Relaxed structures from a DFT study of Ag on W's site at the 1/2⟨111⟩ edge dislocation in W (Im-3m)

They can include metastable forms and reference structures, such as a clean host or a free molecule. Learned potentials proposed many of the starting structures, and made any amorphous part.

The defect in the dipole's cell (AgW608), relaxed in PBEsol with the first 428 atoms held:
609
Lattice="39.8148 0 0 0.4843 31.2347 -2.5757 0 0 7.7272" pbc="T T T"
W 0.711 15.689 -1.291
W 3.355 15.82 -1.294
W 6.01 15.929 -1.294
W 14.012 15.882 -1.284
W 8.679 15.984 -1.291
W 11.351 15.967 -1.287
W 27.293 19.743 -1.307
W 29.903 19.706 -1.28
W 32.508 19.807 -1.268
W 24.691 19.888 -1.308
W 22.074 20.048 -1.298
W 35.114 19.969 -1.275
W 37.748 20.111 -1.284
W 0.592 20.234 -1.29
W 19.429 20.182 -1.291
W 3.272 20.339 -1.292
W 16.762 20.297 -1.286
W 5.967 20.417 -1.292
W 11.377 20.444 -1.288
W 14.076 20.389 -1.286
W 8.672 20.455 -1.29
W 28.317 24.322 -1.302
W 25.301 24.433 -1.316
W 34.634 24.493 -1.264
W 22.467 24.559 -1.307
W 37.432 24.606 -1.277
W 0.388 24.712 -1.285
W 19.688 24.675 -1.297
W 3.152 24.807 -1.289
W 16.925 24.777 -1.291
W 5.909 24.88 -1.291
W 8.663 24.918 -1.29
W 11.415 24.911 -1.289
W 14.168 24.861 -1.289
W 28.538 28.661 -1.29
W 31.413 28.692 -1.287
W 25.661 28.755 -1.287
W 34.294 28.822 -1.287
W 22.781 28.905 -1.29
W 19.92 29.047 -1.291
W 37.164 28.962 -1.287
W 40.011 29.091 -1.287
W 3.028 29.21 -1.289
W 17.08 29.177 -1.29
W 5.849 29.31 -1.29
W 14.257 29.289 -1.29
W 8.653 29.368 -1.291
W 11.45 29.361 -1.29
W 31.744 24.36 -1.244
W 5.374 9.097 -0.057
W 7.901 9.272 -0.063
W 26.541 22.045 -0.076
W 0.574 0.068 -0.001
W 17.627 0.074 -0.002
W 3.426 0.197 -0.001
W 14.772 0.211 -0.003
W 6.273 0.311 -0.003
W 11.928 0.324 0
W 9.102 0.365 -0.002
W 34.573 4.195 0
W 37.372 4.295 -0.003
W 0.37 4.408 -0.006
W 3.21 4.536 -0.01
W 6.105 4.687 -0.01
W 12.079 4.715 -0.001
W 9.093 4.819 0
W 37.193 8.722 -0.002
W 39.901 8.827 -0.008
W 2.76 8.949 -0.023
W 10.375 9.293 0.041
W 37.052 13.234 0.002
W 39.701 13.363 0
W 2.523 13.502 -0.004
W 5.157 13.643 -0.005
W 7.801 13.742 -0.004
W 13.098 13.666 0.002
W 10.452 13.753 0
W 31.679 17.526 0.002
W 34.318 17.644 0.003
W 36.952 17.787 0.001
W 18.472 17.949 0.001
W 39.592 17.923 -0.003
W 2.43 18.047 -0.005
W 5.097 18.148 -0.005
W 15.82 18.071 0.002
W 7.779 18.21 -0.003
W 10.468 18.217 0
W 13.151 18.166 0.002
W 29.042 21.943 -0.008
W 23.981 22.227 -0.038
W 34.084 22.199 0.041
W 36.724 22.337 0.015
W 21.334 22.366 -0.014
W 18.644 22.481 -0.005
W 39.41 22.452 0.003
W 2.308 22.552 -0.002
W 5.031 22.632 -0.004
W 15.933 22.578 -0.001
W 7.758 22.681 -0.003
W 10.486 22.687 -0.001
W 13.212 22.651 0
W 27.516 26.477 0.012
W 30.499 26.459 -0.01
W 24.566 26.638 -0.007
W 33.462 26.607 0.008
W 21.699 26.785 -0.009
W 36.336 26.751 0.008
W 18.875 26.91 -0.005
W 39.164 26.873 0.003
W 2.158 26.983 0
W 16.072 27.02 -0.002
W 4.952 27.076 -0.002
W 7.733 27.134 -0.003
W 10.508 27.145 -0.002
W 13.285 27.104 -0.001
W 33.269 30.965 0
W 36.119 31.087 -0.002
W 38.972 31.217 -0.001
W 12.895 9.13 0.063
W 31.534 22.019 0.076
W 7.845 6.914 1.249
W 33.685 1.962 1.288
W 36.509 2.071 1.286
W 39.346 2.193 1.285
W 2.385 2.325 1.284
W 13.895 2.44 1.286
W 5.261 2.468 1.286
W 8.141 2.579 1.282
W 11.014 2.568 1.288
W 36.365 6.465 1.286
W 39.13 6.564 1.281
W 2.091 6.674 1.271
W 4.908 6.789 1.259
W 11.331 6.902 1.325
W 36.219 10.936 1.29
W 38.894 11.047 1.287
W 1.731 11.175 1.279
W 4.355 11.326 1.27
W 6.958 11.479 1.267
W 9.565 11.543 1.288
W 12.173 11.461 1.306
W 33.473 15.345 1.292
W 36.124 15.464 1.291
W 38.766 15.598 1.287
W 1.592 15.734 1.284
W 14.896 15.844 1.292
W 4.239 15.86 1.281
W 12.24 15.945 1.29
W 6.899 15.955 1.283
W 9.57 15.986 1.287
W 28.16 19.714 1.275
W 30.771 19.728 1.302
W 25.556 19.831 1.266
W 33.374 19.86 1.307
W 22.949 19.998 1.275
W 35.988 20.02 1.298
W 20.313 20.139 1.283
W 38.631 20.154 1.289
W 1.483 20.271 1.284
W 17.653 20.261 1.288
W 4.169 20.369 1.283
W 6.868 20.435 1.285
W 12.278 20.431 1.289
W 14.973 20.361 1.29
W 9.574 20.457 1.287
W 29.625 24.324 1.299
W 26.275 24.381 1.25
W 32.724 24.407 1.321
W 23.402 24.52 1.266
W 35.573 24.531 1.308
W 20.612 24.637 1.277
W 38.357 24.643 1.295
W 1.309 24.746 1.289
W 17.845 24.745 1.283
W 4.072 24.835 1.286
W 15.086 24.836 1.286
W 6.828 24.898 1.285
W 9.58 24.921 1.286
W 12.332 24.899 1.287
W 26.622 28.713 1.289
W 29.496 28.659 1.29
W 32.372 28.73 1.287
W 23.739 28.855 1.287
W 35.253 28.87 1.289
W 20.871 29.001 1.285
W 38.115 29.006 1.289
W 1.141 29.131 1.288
W 18.025 29.135 1.285
W 3.97 29.246 1.286
W 6.786 29.336 1.285
W 12.383 29.343 1.285
W 15.196 29.255 1.286
W 9.586 29.374 1.285
W 3.644 8.994 2.544
W 6.228 9.16 2.504
W 8.746 9.3 2.54
W 27.375 21.99 2.507
W 24.843 22.174 2.525
W 1.525 0.112 2.575
W 4.377 0.238 2.574
W 15.724 0.166 2.573
W 7.218 0.338 2.571
W 12.874 0.291 2.574
W 10.042 0.362 2.574
W 35.505 4.226 2.575
W 38.308 4.331 2.572
W 1.313 4.449 2.568
W 4.167 4.583 2.566
W 7.089 4.737 2.574
W 13.058 4.661 2.581
W 10.076 4.81 2.566
W 38.098 8.755 2.572
W 0.982 8.865 2.564
W 11.222 9.255 2.642
W 35.28 13.158 2.579
W 37.936 13.276 2.577
W 0.766 13.408 2.574
W 3.401 13.55 2.571
W 13.976 13.623 2.578
W 6.037 13.683 2.571
W 11.336 13.732 2.577
W 8.685 13.758 2.573
W 32.56 17.559 2.578
W 35.196 17.692 2.578
W 37.831 17.834 2.575
W 0.66 17.966 2.572
W 16.705 18.033 2.577
W 3.317 18.084 2.57
W 14.043 18.138 2.578
W 5.99 18.174 2.571
W 8.675 18.219 2.573
W 11.364 18.205 2.576
W 29.852 21.943 2.608
W 32.369 22.081 2.645
W 34.953 22.248 2.605
W 22.222 22.323 2.556
W 19.544 22.444 2.569
W 37.614 22.377 2.585
W 0.498 22.487 2.577
W 16.838 22.548 2.574
W 3.215 22.581 2.572
W 14.12 22.63 2.576
W 5.939 22.653 2.572
W 8.667 22.688 2.573
W 11.395 22.68 2.575
W 28.518 26.434 2.583
W 31.505 26.505 2.575
W 25.536 26.583 2.568
W 22.649 26.739 2.566
W 34.427 26.659 2.583
W 37.282 26.793 2.581
W 19.814 26.871 2.57
W 40.102 26.911 2.577
W 3.09 27.016 2.574
W 17.005 26.986 2.572
W 5.88 27.1 2.573
W 8.658 27.144 2.573
W 11.433 27.137 2.574
W 14.212 27.08 2.574
W 31.377 30.904 2.578
W 34.218 31.004 2.575
W 37.07 31.13 2.574
W 3.022 6.712 3.841
W 5.87 6.835 3.829
W 5.223 11.382 3.842
W 7.826 11.514 3.846
W 26.424 19.783 3.842
W 23.821 19.945 3.847
W 27.263 24.342 3.824
W 24.346 24.479 3.839
W 21.538 24.598 3.849
W 34.625 1.996 3.863
W 37.454 2.111 3.861
W 0.48 2.236 3.86
W 3.342 2.372 3.86
W 14.856 2.39 3.862
W 6.223 2.512 3.862
W 11.973 2.532 3.86
W 9.099 2.584 3.859
W 37.286 6.497 3.86
W 0.238 6.599 3.854
W 8.96 6.919 3.85
W 12.319 6.864 3.899
W 37.113 10.971 3.865
W 39.78 11.088 3.86
W 2.609 11.222 3.852
W 13.041 11.413 3.883
W 10.437 11.53 3.874
W 34.358 15.382 3.868
W 37.005 15.508 3.865
W 39.646 15.643 3.862
W 2.473 15.778 3.858
W 15.778 15.802 3.867
W 5.124 15.897 3.857
W 13.127 15.916 3.867
W 7.788 15.974 3.86
W 10.46 15.981 3.864
W 29.031 19.7 3.86
W 31.639 19.763 3.882
W 34.242 19.916 3.879
W 21.195 20.095 3.856
W 36.866 20.067 3.87
W 18.542 20.222 3.863
W 39.518 20.195 3.863
W 2.377 20.306 3.859
W 15.868 20.331 3.865
W 5.068 20.395 3.859
W 7.77 20.447 3.861
W 13.178 20.412 3.865
W 10.476 20.453 3.863
W 30.748 24.329 3.899
W 33.686 24.453 3.89
W 36.505 24.568 3.879
W 18.767 24.71 3.857
W 39.28 24.678 3.868
W 2.231 24.778 3.863
W 16.005 24.808 3.861
W 4.99 24.859 3.861
W 7.746 24.911 3.861
W 10.498 24.919 3.862
W 13.25 24.882 3.862
W 27.58 28.676 3.862
W 30.454 28.664 3.868
W 24.7 28.804 3.863
W 33.333 28.774 3.864
W 36.209 28.917 3.865
W 21.824 28.954 3.861
W 39.063 29.049 3.864
W 18.971 29.092 3.86
W 2.086 29.171 3.863
W 16.137 29.217 3.861
W 4.91 29.28 3.861
W 13.319 29.319 3.861
W 7.72 29.356 3.861
W 10.518 29.371 3.861
W 16.676 0.12 5.149
W 5.325 0.277 5.149
W 13.822 0.253 5.149
W 8.161 0.356 5.148
W 36.438 4.259 5.149
W 39.246 4.369 5.146
W 2.259 4.491 5.142
W 5.133 4.634 5.141
W 11.078 4.768 5.137
W 39.001 8.79 5.146
W 1.873 8.905 5.135
W 4.513 9.043 5.108
W 7.064 9.223 5.073
W 1.645 13.455 5.149
W 4.278 13.598 5.146
W 6.918 13.717 5.147
W 38.711 17.879 5.149
W 1.544 18.008 5.147
W 4.206 18.118 5.146
W 6.884 18.195 5.147
W 28.222 21.951 5.107
W 25.703 22.115 5.086
W 23.107 22.277 5.124
W 20.442 22.406 5.141
W 17.742 22.515 5.148
W 4.122 22.608 5.147
W 6.848 22.669 5.148
W 29.501 26.424 5.149
W 23.604 26.691 5.143
W 20.755 26.829 5.144
W 17.939 26.949 5.147
W 6.806 27.119 5.148
W 9.583 27.148 5.149
W 15.141 27.052 5.149
W 39.438 0.025 5.15
W 2.475 0.155 5.151
W 10.984 0.347 5.151
W 14.028 4.606 5.156
W 8.095 4.783 5.159
W 36.287 8.69 5.151
W 12.057 9.2 5.225
W 9.556 9.3 5.156
W 36.167 13.195 5.154
W 38.819 13.319 5.152
W 12.218 13.703 5.154
W 9.568 13.762 5.15
W 33.439 17.599 5.154
W 36.074 17.739 5.153
W 17.589 17.992 5.153
W 14.932 18.106 5.154
W 9.572 18.221 5.15
W 12.259 18.189 5.153
W 30.696 21.97 5.212
W 33.223 22.145 5.207
W 35.836 22.293 5.172
W 38.511 22.415 5.157
W 1.403 22.52 5.151
W 15.027 22.606 5.151
W 9.577 22.69 5.15
W 12.304 22.668 5.151
W 26.515 26.529 5.15
W 32.489 26.555 5.159
W 35.384 26.706 5.16
W 38.225 26.834 5.155
W 1.223 26.947 5.152
W 4.022 27.047 5.15
W 12.358 27.123 5.15
W 32.322 30.931 5.152
W 35.168 31.045 5.15
W 38.021 31.173 5.15
W 35.567 2.032 6.438
W 38.399 2.151 6.436
W 1.431 2.28 6.436
W 4.301 2.42 6.437
W 12.933 2.49 6.436
W 7.182 2.55 6.436
W 10.057 2.582 6.439
W 35.444 6.435 6.438
W 38.208 6.53 6.435
W 1.163 6.636 6.426
W 3.961 6.749 6.413
W 6.849 6.882 6.393
W 35.324 10.903 6.442
W 38.005 11.008 6.439
W 0.849 11.131 6.433
W 3.483 11.273 6.424
W 6.089 11.435 6.417
W 8.694 11.537 6.429
W 35.241 15.422 6.443
W 37.886 15.553 6.44
W 13.293 6.811 6.466
W 10.273 6.922 6.451
W 11.304 11.501 6.455
W 19.297 15.623 -1.288
W 16.659 15.759 -1.285
W 26.242 4.112 -0.003
W 29.013 4.095 0.002
W 31.79 4.123 0.002
W 23.451 4.188 -0.002
W 20.662 4.299 0.006
W 17.839 4.415 0.004
W 14.991 4.553 0.006
W 23.555 8.639 -0.036
W 26.279 8.575 0.035
W 29.021 8.552 -0.003
W 31.749 8.574 0.004
W 34.474 8.634 0.001
W 20.856 8.728 -0.01
W 18.155 8.838 0.008
W 15.489 8.967 0.025
W 29.023 13.021 0.001
W 31.712 13.048 0.003
W 23.661 13.14 -0.007
W 26.34 13.062 -0.008
W 34.39 13.124 0.003
W 21.01 13.248 -0.001
W 18.364 13.385 -0.003
W 15.731 13.528 0.002
W 26.379 17.541 -0.005
W 29.029 17.481 -0.001
W 23.743 17.667 -0.005
W 21.111 17.813 -0.002
W 27.611 30.896 -0.001
W 30.435 30.886 0.002
W 24.773 30.99 0.001
W 21.92 31.123 0.001
W 25.276 1.925 1.289
W 28.079 1.87 1.288
W 30.876 1.887 1.288
W 22.457 2.026 1.29
W 19.622 2.152 1.289
W 16.77 2.29 1.288
W 25.361 6.325 1.267
W 28.104 6.322 1.29
W 30.85 6.332 1.29
W 33.607 6.383 1.289
W 19.826 6.53 1.29
W 22.609 6.454 1.301
W 17.057 6.646 1.3
W 14.249 6.764 1.31
W 28.122 10.79 1.287
W 30.825 10.795 1.29
W 33.529 10.848 1.291
W 22.739 10.896 1.293
W 25.429 10.866 1.263
W 20.051 11.027 1.284
W 17.4 11.149 1.293
W 14.776 11.3 1.301
W 25.469 15.327 1.282
W 28.135 15.262 1.285
W 30.808 15.269 1.289
W 22.817 15.444 1.283
W 20.177 15.577 1.286
W 17.539 15.713 1.29
W 18.58 0.028 2.575
W 27.167 4.101 2.579
W 29.938 4.098 2.578
W 32.716 4.143 2.577
W 24.385 4.158 2.577
W 21.588 4.255 2.574
W 18.782 4.373 2.579
W 15.946 4.505 2.583
Ag 24.481 8.611 2.58
W 27.248 8.559 2.582
W 29.938 8.555 2.58
W 32.659 8.59 2.578
W 21.714 8.696 2.569
W 35.38 8.661 2.578
W 19.044 8.799 2.577
W 16.372 8.921 2.593
W 13.754 9.071 2.624
W 27.233 13.041 2.576
W 29.92 13.023 2.577
W 24.552 13.111 2.571
W 32.606 13.068 2.578
W 21.888 13.217 2.569
W 19.243 13.339 2.573
W 16.608 13.479 2.577
W 27.261 17.511 2.572
W 29.912 17.484 2.576
W 24.62 17.621 2.571
W 21.989 17.765 2.573
W 19.353 17.905 2.576
W 28.553 30.88 2.577
W 25.72 30.952 2.576
W 22.871 31.076 2.577
W 20.015 31.216 2.575
W 26.301 10.791 3.85
W 26.213 1.898 3.864
W 29.012 1.868 3.865
W 31.81 1.906 3.864
W 23.4 1.99 3.865
W 20.57 2.108 3.866
W 17.724 2.243 3.865
W 29.021 6.317 3.867
W 31.77 6.345 3.866
W 23.498 6.371 3.888
W 26.251 6.36 3.855
W 34.524 6.407 3.864
W 20.747 6.498 3.866
W 17.985 6.607 3.872
W 15.191 6.724 3.884
W 29.024 10.79 3.866
W 31.729 10.808 3.866
W 23.61 10.917 3.877
W 34.426 10.874 3.867
W 20.94 10.986 3.861
W 18.284 11.104 3.866
W 15.647 11.247 3.875
W 26.357 15.299 3.859
W 29.027 15.256 3.863
W 31.698 15.288 3.866
W 23.701 15.4 3.858
W 21.057 15.532 3.861
W 18.418 15.668 3.865
W 28.084 4.101 5.149
W 22.677 8.665 5.116
W 28.122 13.021 5.147
W 25.447 13.079 5.15
W 20.124 13.294 5.148
W 28.144 17.49 5.149
W 25.498 17.578 5.147
W 22.865 17.717 5.148
W 26.667 30.918 5.15
W 25.316 4.135 5.155
W 30.864 4.107 5.154
W 22.52 4.216 5.158
W 33.644 4.166 5.152
W 19.721 4.334 5.154
W 16.896 4.459 5.158
W 25.4 8.59 5.188
W 28.109 8.554 5.164
W 30.838 8.562 5.153
W 33.566 8.611 5.155
W 19.951 8.763 5.158
W 17.262 8.878 5.161
W 14.616 9.017 5.188
W 30.817 13.033 5.155
W 33.499 13.094 5.154
W 22.773 13.182 5.15
W 17.485 13.431 5.151
W 14.854 13.576 5.154
W 30.796 17.5 5.153
W 20.232 17.86 5.15
W 29.494 30.877 5.153
W 23.824 31.033 5.153
W 20.967 31.169 5.152
W 27.148 1.879 6.44
W 29.943 1.874 6.439
W 32.747 1.932 6.44
W 24.339 1.954 6.44
W 21.512 2.064 6.441
W 18.675 2.197 6.442
W 15.813 2.339 6.439
W 27.187 6.329 6.439
W 29.934 6.324 6.441
W 24.429 6.376 6.442
W 32.686 6.362 6.441
W 21.667 6.465 6.444
W 18.907 6.569 6.446
W 27.222 10.8 6.436
W 29.924 10.788 6.441
W 32.628 10.825 6.442
W 24.519 10.859 6.434
W 21.831 10.95 6.437
W 19.168 11.062 6.439
W 16.523 11.195 6.447
W 27.247 15.279 6.435
W 29.917 15.258 6.439
W 32.586 15.314 6.443
W 24.584 15.364 6.434
W 21.936 15.488 6.435
W 16.129 6.685 6.456
W 13.906 11.357 6.457
